Relaxed structures from a DFT study of a Si vacancy near the interface of HfO2 on Si(001)

They can include metastable forms and reference structures, such as a clean host or a free molecule. Learned potentials proposed many of the starting structures, and made any amorphous part.

A periodic cell (H4Hf39O90Si103, charge -2), relaxed in r2SCAN:
236
Lattice="10.8885 0 0 0 10.8885 0 -0.3885 -0.5417 31.6355" pbc="T T T"
O 1.324 9.343 0.197
O 1.219 4.147 0.25
Si 7.63 8.283 0.322
Si 0.106 10.433 0.449
Si 5.412 10.675 0.426
Si 2.393 3.031 0.556
Si 7.384 3.213 0.633
Si 5.775 5.002 0.722
Si 0.001 5.168 0.682
Si 2.401 8.222 0.724
Si 1.17 1.29 1.702
Si 6.798 1.254 1.748
Si 9.181 9.447 1.655
Si 3.98 4.044 1.937
Si 9.279 3.978 1.882
Si 6.681 6.793 1.908
Si 3.974 9.494 1.904
Si 1.144 6.732 1.993
Si 2.547 0.004 3.165
Si 10.541 2.455 3.176
Si 5.336 2.551 3.186
Si 10.559 8.163 3.16
Si 2.579 5.389 3.296
Si 8.052 5.439 3.265
Si 5.417 8.222 3.296
Si 8.985 1.059 4.428
Si 7.002 9.692 4.421
Si 1.121 3.919 4.479
Si 6.628 4.022 4.544
Si 1.108 9.522 4.49
Si 3.941 1.278 4.579
Si 3.936 6.83 4.572
Si 9.379 6.776 4.637
Si 5.39 -0.093 5.837
Si 10.588 -0.027 5.837
Si 2.53 2.649 5.889
Si 8.007 2.648 5.882
Si 5.258 5.401 5.902
Si 10.758 5.356 5.893
Si 2.506 8.161 5.875
Si 7.98 8.157 5.917
Si 1.133 1.287 7.21
Si 9.357 4.025 7.238
Si 3.939 9.496 7.2
Si 6.625 1.32 7.27
Si 3.888 4.032 7.261
Si 1.203 6.749 7.264
Si 6.636 6.767 7.25
Si 9.361 9.467 7.293
Si 2.548 -0.045 8.552
Si 7.989 -0.048 8.64
Si 5.259 2.671 8.63
Si 10.718 2.675 8.602
Si 2.556 5.399 8.649
Si 8.011 5.406 8.585
Si 5.252 8.116 8.597
Si 10.718 8.102 8.639
Si 6.653 4.063 9.949
Si 3.866 1.303 9.97
Si 9.366 1.33 9.98
Si 1.175 4.024 10.001
Si 9.349 6.736 9.997
Si 3.936 6.76 10.003
Si 1.227 9.482 9.951
Si 6.596 9.472 9.986
Si 5.22 -0.05 11.346
Si -0.124 -0.027 11.306
Si 8.018 2.73 11.318
Si 2.568 8.135 11.341
Si 7.942 8.076 11.336
Si 2.537 2.659 11.369
Si 5.306 5.383 11.354
Si 10.718 5.391 11.379
Si 6.58 1.409 12.602
Si 9.354 9.481 12.563
Si 3.934 4.018 12.703
Si 1.24 6.757 12.702
Si 1.191 1.308 12.773
Si 9.362 4.043 12.774
Si 6.623 6.717 12.787
Si 3.884 9.472 12.77
Si 7.988 0.031 13.794
Si 10.689 8.138 13.942
Si 5.273 2.683 14.115
Si 2.645 5.401 14.078
Si 5.223 8.075 14.129
Si 2.543 -0.043 14.178
Si -0.127 2.712 14.154
Si 7.997 5.36 14.19
Si 6.686 9.583 15.148
Si 9.242 1.306 15.293
Si 9.47 6.758 15.402
Si 1.117 9.41 15.423
Si 1.312 4.082 15.506
Si 3.965 1.293 15.556
Si 6.593 4.015 15.596
Si 3.922 6.713 15.627
Si 8.12 8.337 16.433
Si 10.329 10.596 16.563
Si 5.558 -0.021 16.746
Si 0.337 5.856 16.714
Si 1.985 7.609 16.652
Si 7.685 2.286 16.775
Si 2.914 2.956 16.882
Si 5.144 5.199 17.104
O 9.182 9.48 17.21
O 6.641 1.102 17.326
O 6.992 7.646 17.34
O 4.032 4.011 17.571
O 10.588 0.424 18.028
H 8.385 2.831 17.966
O 5.012 9.892 17.97
H 2.174 8.036 18.058
O -0.019 5.418 18.231
O 2.337 2.32 18.275
O 5.728 5.758 18.534
Hf 5.977 8.008 19.034
Hf 9.224 10.243 19.32
O 7.714 8.994 19.412
Hf 0.996 1.41 19.468
O 3.914 7.909 19.592
O 1.68 10.31 19.555
Hf 3.688 10.021 19.72
O 10.574 2.852 19.789
O 8.084 0.915 19.895
O 4.337 1.086 19.931
O 8.585 6.161 19.865
Hf 10.121 4.872 19.983
O 5.979 3.031 20.059
Hf 3.942 3.192 20.225
O 10.11 8.763 20.329
O 2.485 4.585 20.492
Hf 6.837 4.972 20.466
O 5.497 9.754 20.638
O 8.511 3.79 20.675
O 6.519 7.138 20.745
O 10.487 0.393 20.791
Hf 6.249 0.922 20.795
O 2.088 1.995 21.071
O 4.82 5.083 21.068
Hf 3.349 6.646 21.161
Hf 8.375 7.871 21.194
Hf 9.217 2.022 21.402
Hf 0.866 9.607 21.497
O 0.351 5.306 21.557
O 1.531 7.672 21.589
O 2.962 10.092 21.648
O 7.647 9.914 21.892
O 7.324 1.952 22.211
O 4.039 2.913 22.252
Hf 1.672 3.842 22.302
O 4.438 7.695 22.346
O 9.151 6.387 22.439
O 6.912 4.972 22.51
O -0.219 2.856 22.567
O 5.24 0.5 22.655
Hf 3.195 0.892 22.769
Hf 5.708 9.155 22.783
O 10.216 8.775 22.885
O 3.038 5.463 22.952
Hf 0.177 6.796 23.024
Hf 5.023 4.566 23.246
O 1.096 -0.185 23.256
O 7.423 7.99 23.255
O 9.244 0.796 23.417
O 2.046 2.304 23.696
Hf 8.635 9.785 23.741
Hf 7.86 6.031 24.05
Hf 0.219 1.523 24.117
Hf 6.808 1.521 24.14
O 0.871 5.071 24.081
O 5.974 3.268 24.396
O 1.657 7.764 24.351
O 6.7 10.39 24.42
O 3.311 -0.193 24.518
O 5.754 6.026 24.529
O 4.977 8.651 24.766
O 9.953 6.686 24.86
Hf 2.624 6.026 24.99
O 3.69 4.286 25.129
O 8.563 4.451 25.26
Hf 1.661 9.607 25.298
O 0.274 2.903 25.568
O 5.164 1.369 25.656
O 8.858 9.651 25.729
O 0.735 0.442 25.806
O 8.013 1.549 25.796
Hf 10.544 4.849 25.813
O 7.676 7.094 25.847
Hf 4.765 10.316 25.951
Hf 5.698 7.305 26.105
Hf 4.412 3.038 26.46
O 3.683 6.901 26.482
O 1.44 5.719 26.589
Hf 9.436 7.81 26.601
O 0.357 8.757 26.714
O 3.037 9.553 26.808
Hf 7.842 3.305 26.925
O 5.991 4.194 26.932
O 6.214 9.221 27.07
Hf 8.025 -0.129 27.369
Hf 0.507 1.862 27.395
O 2.546 2.715 27.38
O 9.826 3.435 27.398
O 9.918 6.04 27.544
O 9.833 0.547 27.89
O 4.516 0.327 28
O 7.126 1.696 28.073
O 6.12 6.745 28.091
Hf 2.46 6.745 28.187
O 8.935 8.941 28.231
O 1.448 0.263 28.569
O 3.742 5.266 28.611
Hf -0.063 9.76 28.74
O 4.785 2.952 28.808
O 7.863 4.345 28.78
Hf 5.906 4.923 28.934
Hf 3.116 9.981 28.882
O 1.607 8.515 29.022
O 0.582 3.019 29.114
Hf 10.182 4.685 29.066
O 4.224 8.297 29.104
O 6.931 -0.473 29.22
Hf 2.561 3.64 29.204
O 1.286 5.419 29.217
Hf 6.244 8.467 29.219
Hf 5.675 1.171 29.363
O 7.382 7.241 30.399
O 10.218 10.244 30.545
O 4.397 -0.166 30.593
O 2.785 2.385 30.749
H 7.24 2.453 30.758
O 5.253 4.932 30.801
O 9.811 5.138 30.939
H 2.643 7.011 31.179
O 6.017 8.897 31.465

A periodic cell (H4Hf39O90Si103, charge -1, net moment 1 μB), relaxed in r2SCAN:
236
Lattice="10.8885 0 0 0 10.8885 0 -0.3885 -0.5417 31.6355" pbc="T T T"
O 1.477 9.399 0.116
O 1.209 4.159 0.274
Si 7.622 8.364 0.359
Si 0.236 10.453 0.381
Si 5.326 10.673 0.406
Si 2.4 3.062 0.567
Si 7.428 3.223 0.688
Si 5.814 5.021 0.736
Si 10.87 5.175 0.676
Si 2.448 8.217 0.714
Si 9.378 9.431 1.582
Si 1.204 1.308 1.705
Si 6.515 1.355 1.728
Si 9.299 3.988 1.934
Si 3.975 4.101 1.939
Si 6.697 6.829 1.924
Si 3.965 9.493 1.937
Si 1.128 6.768 1.97
Si 2.551 0.019 3.185
Si 10.59 2.468 3.195
Si 10.595 8.188 3.212
Si 5.254 2.628 3.273
Si 2.575 5.441 3.294
Si 8.058 5.465 3.289
Si 5.412 8.247 3.318
Si 9.108 1.05 4.48
Si 1.135 3.967 4.497
Si 1.147 9.535 4.533
Si 6.886 9.749 4.505
Si 3.893 1.306 4.633
Si 6.643 4.047 4.575
Si 3.955 6.839 4.597
Si 9.368 6.814 4.662
Si 5.327 -0.052 5.915
Si 10.646 -0.029 5.907
Si 8.01 2.627 5.881
Si 2.514 2.693 5.931
Si 5.272 5.417 5.936
Si 10.749 5.383 5.913
Si 2.527 8.165 5.908
Si 7.977 8.212 5.935
Si 9.354 4.025 7.242
Si 1.146 1.321 7.264
Si 6.625 1.339 7.303
Si 3.895 4.054 7.294
Si 1.205 6.762 7.287
Si 6.64 6.804 7.27
Si 3.918 9.505 7.259
Si 9.366 9.486 7.331
Si 2.544 -0.025 8.6
Si 10.708 2.696 8.633
Si 8.011 5.419 8.591
Si 5.254 8.132 8.632
Si 7.989 -0.031 8.67
Si 5.264 2.693 8.66
Si 2.556 5.415 8.675
Si 10.722 8.114 8.665
Si 3.874 1.319 10
Si 9.361 1.348 10.008
Si 1.175 4.039 10.024
Si 6.655 4.087 9.969
Si 9.352 6.74 10.013
Si 3.934 6.775 10.03
Si 1.218 9.498 9.982
Si 6.598 9.487 10.014
Si -0.131 -0.012 11.332
Si 8.014 2.749 11.338
Si 5.221 -0.038 11.372
Si 2.536 2.673 11.39
Si 5.304 5.398 11.375
Si 10.718 5.402 11.401
Si 2.565 8.15 11.363
Si 7.944 8.082 11.351
Si 6.578 1.425 12.62
Si 9.352 9.489 12.579
Si 3.933 4.03 12.721
Si 1.239 6.768 12.721
Si 1.19 1.32 12.793
Si 9.362 4.054 12.793
Si 6.623 6.728 12.805
Si 3.883 9.484 12.789
Si 7.985 0.041 13.804
Si 10.687 8.146 13.956
Si 5.269 2.693 14.131
Si 2.644 5.412 14.094
Si 5.22 8.084 14.144
Si 2.541 -0.033 14.193
Si -0.13 2.722 14.171
Si 7.995 5.368 14.205
Si 6.684 9.593 15.155
Si 9.237 1.314 15.303
Si 9.468 6.764 15.413
Si 1.117 9.417 15.432
Si 1.31 4.09 15.519
Si 3.961 1.301 15.568
Si 6.593 4.02 15.608
Si 3.921 6.722 15.641
Si 8.114 8.341 16.436
Si 10.325 10.599 16.563
Si 0.337 5.864 16.723
Si 1.982 7.617 16.663
Si 5.553 -0.017 16.753
Si 7.681 2.29 16.789
Si 2.911 2.962 16.894
Si 5.143 5.202 17.109
O 9.179 9.483 17.209
O 6.635 1.106 17.337
O 6.981 7.649 17.335
O 4.03 4.016 17.582
O 10.584 0.427 18.027
H 8.382 2.835 17.978
O 5.004 9.889 17.968
H 2.163 8.048 18.068
O -0.018 5.419 18.237
O 2.345 2.325 18.292
O 5.732 5.757 18.537
Hf 5.972 8.003 19.035
Hf 9.223 10.233 19.315
O 7.713 8.985 19.411
Hf 0.99 1.401 19.465
O 1.67 10.299 19.547
O 3.907 7.894 19.584
Hf 3.676 10.005 19.71
O 10.57 2.843 19.788
O 8.08 0.902 19.887
O 4.324 1.07 19.93
O 8.576 6.153 19.855
O 5.97 3.018 20.04
Hf 10.114 4.864 19.98
Hf 3.933 3.178 20.206
O 10.109 8.749 20.319
Hf 6.827 4.962 20.449
O 2.476 4.568 20.487
O 5.489 9.737 20.627
O 8.501 3.78 20.662
O 6.514 7.132 20.747
O 10.482 0.383 20.789
Hf 6.242 0.91 20.778
O 2.081 1.978 21.071
O 4.812 5.067 21.055
Hf 3.338 6.627 21.147
Hf 8.376 7.856 21.183
Hf 9.209 2.014 21.389
Hf 0.858 9.589 21.486
O 0.347 5.288 21.554
O 1.522 7.655 21.583
O 2.953 10.076 21.639
O 7.632 9.9 21.891
O 7.313 1.944 22.191
O 4.038 2.894 22.24
Hf 1.665 3.821 22.293
O 4.424 7.678 22.336
O 9.143 6.364 22.427
O 6.903 4.958 22.496
O 5.242 0.485 22.644
O -0.226 2.837 22.563
Hf 3.196 0.879 22.75
Hf 5.7 9.129 22.764
O 3.035 5.444 22.942
O 10.197 8.752 22.873
Hf 0.168 6.776 23.014
Hf 5.019 4.541 23.229
O 1.081 -0.221 23.258
O 7.417 7.971 23.251
O 9.224 0.781 23.412
O 2.041 2.276 23.689
Hf 8.624 9.766 23.729
Hf 7.845 6.013 24.03
Hf 0.211 1.497 24.101
Hf 6.795 1.5 24.11
O 0.867 5.051 24.074
O 1.651 7.739 24.346
O 5.99 3.256 24.387
O 6.675 10.367 24.426
O 3.311 -0.231 24.492
O 5.738 6.001 24.521
O 9.942 6.665 24.85
O 4.972 8.606 24.759
Hf 2.622 6.001 24.969
O 3.676 4.25 25.107
O 8.553 4.429 25.238
Hf 1.662 9.589 25.271
O 5.137 1.353 25.614
O 0.26 2.878 25.553
O 8.847 9.627 25.718
O 0.734 0.419 25.797
O 7.996 1.523 25.783
Hf 10.528 4.822 25.793
O 7.661 7.059 25.843
Hf 4.779 10.288 25.91
Hf 5.685 7.271 26.103
Hf 4.387 3.006 26.436
O 3.677 6.847 26.49
O 1.427 5.684 26.571
Hf 9.417 7.783 26.583
O 0.345 8.732 26.701
O 3.05 9.511 26.782
Hf 7.818 3.287 26.883
O 5.958 4.174 26.915
O 6.219 9.198 27.062
Hf 8.015 -0.14 27.341
Hf 0.493 1.84 27.375
O 2.524 2.703 27.369
O 9.798 3.404 27.377
O 9.903 6.011 27.53
O 9.824 0.52 27.868
O 4.505 0.319 27.958
O 7.104 1.689 28.049
O 6.133 6.723 28.107
Hf 2.4 6.692 28.154
O 8.921 8.918 28.22
O 1.449 0.236 28.537
O 3.709 5.264 28.661
Hf -0.057 9.734 28.683
O 4.757 2.942 28.805
O 7.844 4.323 28.762
Hf 3.119 9.941 28.836
Hf 5.878 4.89 28.909
Hf 10.127 4.646 29.047
O 1.622 8.475 28.984
O 0.549 2.987 29.109
O 6.927 -0.47 29.209
Hf 2.523 3.622 29.192
O 1.239 5.385 29.204
O 4.292 8.339 29.156
Hf 6.295 8.462 29.197
Hf 5.645 1.155 29.313
O 7.452 7.33 30.459
O 10.269 10.244 30.507
O 4.367 -0.136 30.588
O 2.777 2.407 30.762
H 7.264 2.394 30.832
O 5.331 4.921 30.811
O 9.776 5.107 30.934
H 2.726 6.968 31.216
O 6.027 8.962 31.517

A periodic cell (H4Hf39O90Si103, charge -1, net moment 1 μB), relaxed in r2SCAN:
236
Lattice="10.8885 0 0 0 10.8885 0 -0.3885 -0.5417 31.6355" pbc="T T T"
O 1.507 9.381 0.134
O 1.19 4.136 0.267
Si 7.647 8.376 0.348
Si 0.245 10.413 0.385
Si 5.388 10.727 0.425
Si 2.396 3.058 0.558
Si 7.351 3.222 0.673
Si 5.783 5.051 0.727
Si 10.868 5.166 0.676
Si 2.486 8.204 0.727
Si 9.369 9.448 1.601
Si 1.195 1.287 1.691
Si 6.699 1.287 1.793
Si 9.258 3.973 1.889
Si 3.963 4.108 1.927
Si 6.716 6.839 1.913
Si 3.997 9.525 1.929
Si 1.142 6.752 1.962
Si 10.501 2.399 3.137
Si 2.547 0.011 3.184
Si 5.269 2.6 3.184
Si 10.597 8.161 3.181
Si 2.573 5.431 3.286
Si 8.048 5.445 3.28
Si 5.487 8.312 3.298
Si 8.945 0.921 4.479
Si 1.098 3.923 4.482
Si 6.605 4.025 4.538
Si 1.135 9.512 4.512
Si 3.907 1.317 4.595
Si 9.374 6.791 4.642
Si 3.984 6.868 4.586
Si 6.98 9.794 4.623
Si 10.599 -0.084 5.881
Si 5.316 -0.025 5.929
Si 7.943 2.597 5.864
Si 2.502 2.669 5.905
Si 5.262 5.404 5.916
Si 10.738 5.356 5.898
Si 2.522 8.157 5.893
Si 8.011 8.163 5.974
Si 1.113 1.3 7.223
Si 9.34 3.985 7.21
Si 3.912 9.488 7.246
Si 6.6 1.339 7.336
Si 3.873 4.045 7.274
Si 1.202 6.739 7.27
Si 6.623 6.773 7.268
Si 9.373 9.455 7.363
Si 2.52 -0.042 8.572
Si 10.695 2.672 8.614
Si 7.999 5.382 8.573
Si 5.246 8.117 8.624
Si 7.979 -0.047 8.674
Si 5.234 2.696 8.667
Si 2.545 5.4 8.666
Si 10.731 8.082 8.673
Si 3.845 1.305 9.985
Si 9.354 1.332 10.004
Si 1.161 4.02 10.009
Si 6.64 4.075 9.97
Si 9.343 6.707 9.998
Si 3.924 6.76 10.021
Si 1.219 9.479 9.979
Si 6.587 9.469 10.01
Si -0.137 -0.03 11.324
Si 8.004 2.733 11.332
Si 7.937 8.058 11.338
Si 5.203 -0.051 11.357
Si 2.518 2.657 11.383
Si 5.294 5.389 11.373
Si 10.708 5.38 11.393
Si 2.562 8.135 11.361
Si 6.565 1.409 12.609
Si 9.345 9.468 12.568
Si 3.922 4.015 12.711
Si 1.228 6.752 12.711
Si 1.179 1.304 12.789
Si 9.351 4.038 12.789
Si 6.615 6.715 12.802
Si 3.876 9.471 12.786
Si 7.975 0.023 13.79
Si 10.679 8.131 13.951
Si 5.261 2.68 14.122
Si 2.634 5.398 14.085
Si 5.216 8.074 14.14
Si 2.533 -0.046 14.189
Si -0.14 2.706 14.166
Si 7.988 5.355 14.201
Si 6.679 9.581 15.153
Si 9.227 1.296 15.293
Si 9.46 6.752 15.41
Si 1.109 9.404 15.427
Si 1.301 4.078 15.511
Si 3.955 1.291 15.56
Si 6.584 4.009 15.601
Si 3.913 6.708 15.631
Si 8.109 8.332 16.437
Si 10.318 10.588 16.562
Si 5.548 -0.024 16.748
Si 0.33 5.851 16.718
Si 1.976 7.604 16.657
Si 7.676 2.279 16.779
Si 2.904 2.951 16.885
Si 5.135 5.193 17.105
O 9.174 9.472 17.206
O 6.629 1.099 17.329
O 6.973 7.641 17.332
O 4.021 4.007 17.568
O 10.578 0.419 18.022
H 8.383 2.824 17.964
O 4.998 9.884 17.963
H 2.164 8.033 18.061
O -0.023 5.408 18.232
O 2.331 2.312 18.275
O 5.721 5.75 18.532
Hf 5.969 7.999 19.037
Hf 9.218 10.232 19.317
O 7.71 8.981 19.405
Hf 0.988 1.399 19.466
O 1.67 10.298 19.544
O 3.905 7.896 19.583
Hf 3.676 10.008 19.711
O 10.565 2.84 19.785
O 8.078 0.905 19.888
O 4.327 1.072 19.926
O 8.574 6.148 19.852
O 5.973 3.018 20.044
Hf 10.111 4.86 19.981
Hf 3.936 3.179 20.216
O 10.106 8.748 20.316
O 2.479 4.57 20.486
Hf 6.829 4.959 20.457
O 5.49 9.737 20.626
O 8.503 3.778 20.672
O 6.513 7.127 20.745
O 10.481 0.381 20.787
Hf 6.241 0.909 20.783
O 2.082 1.981 21.067
O 4.813 5.069 21.06
Hf 3.339 6.63 21.149
Hf 8.374 7.857 21.183
Hf 9.209 2.01 21.395
Hf 0.858 9.59 21.487
O 0.347 5.29 21.551
O 1.523 7.656 21.579
O 2.952 10.078 21.638
O 7.638 9.899 21.882
O 7.312 1.942 22.2
O 4.038 2.896 22.244
Hf 1.665 3.825 22.294
O 4.426 7.682 22.338
O 9.143 6.365 22.424
O 6.904 4.952 22.503
O 5.237 0.482 22.644
O -0.223 2.84 22.561
Hf 3.193 0.877 22.755
Hf 5.702 9.134 22.769
O 3.034 5.45 22.941
O 10.202 8.755 22.868
Hf 0.168 6.78 23.012
Hf 5.015 4.549 23.235
O 7.42 7.974 23.248
O 1.086 -0.213 23.256
O 9.234 0.783 23.405
O 2.042 2.281 23.689
Hf 8.628 9.771 23.727
Hf 7.848 6.017 24.033
Hf 0.213 1.503 24.104
Hf 6.796 1.505 24.124
O 0.867 5.057 24.073
O 1.651 7.748 24.341
O 5.965 3.254 24.402
O 6.69 10.373 24.416
O 3.314 -0.224 24.499
O 5.744 6.008 24.522
O 9.944 6.67 24.847
O 4.98 8.62 24.762
Hf 2.62 6.013 24.971
O 3.675 4.266 25.107
O 8.556 4.435 25.241
Hf 1.666 9.595 25.276
O 5.151 1.348 25.63
O 0.265 2.885 25.555
O 8.857 9.636 25.714
O 0.736 0.424 25.798
O 8.006 1.535 25.781
Hf 10.533 4.83 25.795
O 7.667 7.068 25.841
Hf 4.773 10.292 25.93
Hf 5.692 7.28 26.106
Hf 4.406 3.021 26.425
O 3.679 6.866 26.483
O 1.431 5.697 26.573
Hf 9.422 7.791 26.583
O 0.353 8.733 26.702
O 3.047 9.526 26.793
Hf 7.829 3.296 26.897
O 5.971 4.187 26.917
O 6.224 9.207 27.064
Hf 8.025 -0.133 27.345
Hf 0.504 1.849 27.377
O 2.541 2.708 27.363
O 9.81 3.418 27.382
O 9.91 6.022 27.532
O 9.832 0.533 27.872
O 4.514 0.322 27.975
O 7.116 1.695 28.05
O 6.137 6.735 28.107
Hf 2.417 6.71 28.156
O 8.929 8.93 28.214
O 1.456 0.247 28.541
O 3.722 5.269 28.637
Hf -0.046 9.739 28.678
O 4.77 2.952 28.812
O 7.851 4.334 28.767
Hf 5.887 4.904 28.915
Hf 3.128 9.958 28.86
O 1.628 8.486 28.991
O 0.567 3.001 29.103
Hf 10.149 4.661 29.05
O 4.283 8.336 29.146
O 6.94 -0.463 29.21
Hf 2.544 3.628 29.184
O 1.257 5.398 29.209
Hf 6.29 8.474 29.204
Hf 5.662 1.167 29.329
O 7.464 7.34 30.446
O 10.284 10.208 30.51
O 4.391 -0.13 30.592
O 2.775 2.404 30.755
H 7.196 2.44 30.805
O 5.306 4.971 30.806
O 9.782 5.115 30.935
H 2.768 6.959 31.229
O 6.037 8.963 31.513

A periodic cell (H4Hf39O90Si103, charge -1, net moment 1 μB), relaxed in r2SCAN:
236
Lattice="10.8885 0 0 0 10.8885 0 -0.3885 -0.5417 31.6355" pbc="T T T"
O 1.692 9.565 0.071
O 1.44 4.301 0.191
Si 0.345 10.478 0.38
Si 7.553 8.59 0.506
Si 2.508 3.085 0.603
Si 0.21 5.34 0.628
Si 2.673 8.402 0.722
Si 6.001 10.506 0.687
Si 5.985 5.043 0.823
Si 7.683 3.347 0.968
Si 9.562 9.335 1.559
O 7.02 0.351 1.733
Si 1.256 1.395 1.723
Si 1.347 6.904 1.941
Si 4.133 4.089 1.979
Si 9.551 4.267 1.98
Si 6.75 6.926 2.002
Si 4.184 9.646 1.972
Si 7.292 1.693 2.618
Si 2.666 0.133 3.182
Si 10.764 2.703 3.213
Si 10.743 8.199 3.228
Si 2.71 5.496 3.271
Si 8.159 5.609 3.349
Si 5.413 8.267 3.416
Si 5.369 2.75 3.485
Si 9.074 1.446 4.344
Si 1.262 4.109 4.546
Si 1.198 9.66 4.509
Si 6.872 9.752 4.539
Si 3.939 1.393 4.72
Si 6.684 4.276 4.695
Si 3.947 6.922 4.657
Si 9.445 6.937 4.73
Si 10.55 0.081 5.767
Si 2.522 8.278 5.94
Si 5.35 -0.02 5.958
Si 2.549 2.778 5.991
Si 8.013 2.815 5.96
Si 10.804 5.48 5.954
Si 5.272 5.57 6.035
Si 7.978 8.281 5.984
Si 1.078 1.404 7.213
Si 6.639 1.419 7.312
Si 3.924 4.139 7.349
Si 9.4 4.144 7.303
Si 1.225 6.868 7.33
Si 3.915 9.593 7.306
Si 9.366 9.602 7.311
Si 6.664 6.906 7.352
Si 2.489 0.057 8.585
Si 8.02 5.499 8.644
Si 8.001 0.061 8.683
Si 5.28 2.759 8.69
Si 10.717 2.77 8.661
Si 2.571 5.504 8.71
Si 5.256 8.229 8.681
Si 10.716 8.222 8.668
Si 3.847 1.391 9.992
Si 9.365 1.424 10.032
Si 1.185 4.116 10.043
Si 6.668 4.147 10.003
Si 9.355 6.84 10.033
Si 1.21 9.578 10.003
Si 6.606 9.581 10.037
Si 3.947 6.851 10.065
Si 5.199 0.036 11.374
Si -0.14 0.056 11.354
Si 2.534 2.742 11.407
Si 8.015 2.808 11.368
Si 5.307 5.457 11.398
Si 10.715 5.476 11.409
Si 2.558 8.218 11.377
Si 7.936 8.158 11.373
Si 6.561 1.485 12.63
Si 9.345 9.556 12.6
Si 3.934 4.088 12.738
Si 1.237 6.827 12.731
Si 1.184 1.384 12.806
Si 9.362 4.118 12.805
Si 6.621 6.787 12.822
Si 3.876 9.544 12.798
Si 7.962 0.096 13.812
Si 10.675 8.194 13.962
Si 5.256 2.74 14.145
Si 2.636 5.462 14.106
Si 2.528 0.019 14.198
Si -0.14 2.776 14.184
Si 7.986 5.415 14.216
Si 5.203 8.131 14.151
Si 6.67 9.633 15.156
Si 9.218 1.363 15.31
Si 9.465 6.8 15.416
Si 1.11 9.459 15.431
Si 1.307 4.131 15.53
Si 3.951 1.337 15.576
Si 6.587 4.054 15.617
Si 3.912 6.765 15.656
Si 8.093 8.363 16.422
Si 10.305 -0.262 16.543
Si 0.333 5.904 16.726
Si 1.971 7.662 16.669
Si 5.537 0.007 16.755
Si 7.659 2.318 16.805
Si 2.902 2.989 16.902
Si 5.132 5.224 17.107
O 9.159 9.508 17.195
O 6.959 7.663 17.318
O 6.612 1.133 17.352
O 4.022 4.039 17.603
O 10.568 0.437 18.016
H 8.353 2.862 18
O 4.986 9.896 17.962
H 2.136 8.102 18.073
O -0.02 5.438 18.237
O 2.356 2.34 18.312
O 5.738 5.764 18.538
Hf 5.962 7.989 19.027
Hf 9.214 10.209 19.289
Hf 0.976 1.376 19.44
O 7.708 8.96 19.402
O 1.648 10.273 19.521
O 3.887 7.858 19.566
Hf 3.65 9.966 19.68
O 10.559 2.822 19.773
O 8.552 6.133 19.828
O 8.064 0.868 19.863
O 4.29 1.034 19.93
Hf 10.091 4.841 19.949
O 5.944 2.985 20.008
Hf 3.905 3.147 20.149
O 10.105 8.715 20.278
Hf 6.804 4.942 20.416
O 2.448 4.53 20.466
O 8.476 3.752 20.621
O 5.466 9.703 20.601
Hf 6.22 0.886 20.743
O 10.467 0.353 20.774
O 6.501 7.123 20.751
O 4.786 5.031 21.016
O 2.051 1.936 21.055
Hf 3.307 6.575 21.111
Hf 8.378 7.821 21.163
Hf 9.191 1.992 21.351
O 0.322 5.236 21.531
Hf 0.833 9.538 21.451
O 1.491 7.606 21.557
O 2.921 10.041 21.617
O 7.606 9.852 21.88
O 7.303 1.913 22.147
O 4.012 2.852 22.198
Hf 1.638 3.761 22.264
O 4.388 7.628 22.3
O 9.111 6.303 22.399
O 6.873 4.926 22.459
O 5.242 0.455 22.616
O -0.254 2.782 22.554
Hf 3.203 0.85 22.7
Hf 5.681 9.06 22.715
O 10.142 8.683 22.823
O 3.017 5.375 22.921
Hf 0.139 6.711 22.989
Hf 5.003 4.472 23.191
O 1.02 -0.329 23.267
O 7.393 7.923 23.252
O 9.172 0.739 23.418
O 2.014 2.203 23.655
Hf 8.598 9.707 23.705
O 0.834 4.977 24.039
Hf 7.808 5.96 24.005
Hf 0.189 1.429 24.081
Hf 6.81 1.459 24.067
O 6.009 3.198 24.31
O 1.625 7.652 24.316
O 3.299 -0.267 24.446
O 6.623 10.326 24.42
O 5.689 5.936 24.49
O 4.936 8.534 24.704
O 9.898 6.591 24.814
Hf 2.598 5.894 24.932
O 3.652 4.147 25.12
O 8.507 4.361 25.195
Hf 1.632 9.527 25.186
O 0.237 2.802 25.535
O 5.136 1.331 25.646
O 8.813 9.558 25.687
O 0.735 0.359 25.78
O 7.969 1.475 25.776
Hf 10.468 4.731 25.754
O 7.612 6.974 25.85
Hf 4.813 10.244 25.815
Hf 5.626 7.195 26.069
Hf 4.327 2.927 26.511
O 1.374 5.546 26.512
O 3.618 6.747 26.489
Hf 9.396 7.714 26.542
O 0.325 8.667 26.632
O 3.079 9.413 26.684
Hf 7.757 3.252 26.874
O 5.901 4.129 26.899
O 6.168 9.136 26.985
Hf 8.01 -0.142 27.287
O 9.751 3.326 27.342
Hf 0.459 1.776 27.366
O 2.461 2.638 27.428
O 9.88 5.936 27.495
O 9.82 0.423 27.852
O 4.474 0.286 28.051
O 7.154 1.686 28.076
Hf 2.25 6.509 28.09
O 5.985 6.685 28.109
O 8.908 8.812 28.197
O 1.416 0.142 28.508
Hf 3.051 9.831 28.621
O 7.806 4.326 28.741
O 3.621 5.194 28.745
Hf -0.105 9.641 28.683
O 4.749 2.897 28.814
Hf 5.79 4.822 28.927
O 1.62 8.326 28.88
Hf 10.024 4.562 29.036
O 0.458 2.873 29.134
Hf 6.337 8.454 29.081
O 6.996 10.382 29.089
O 1.141 5.255 29.166
Hf 2.429 3.518 29.274
Hf 5.702 1.094 29.378
O 4.437 8.672 29.47
O 10.304 10.185 30.501
O 7.274 7.558 30.577
O 2.821 2.269 30.779
O 5.489 4.824 30.86
O 9.879 5.155 30.91
O 5.261 0.134 31.104
H 7.402 2.196 31.202
H 2.912 7.101 31.233
